Simulation summary

When PtNiSi2 in P21/m is calculated with optB86b-vdW, the calculated energy band gap is 0.00 eV.